Simulation summary

With optB88-vdW, we obtain for ordered Sn0.25Ge0.375Si0.375 [Cm] (remark: doubtful: it includes the strain energy of another functional's geometry) a mixing enthalpy with respect to Cm Ge5Si3 and Cm Sn5Si3 of 12.08 meV per atom.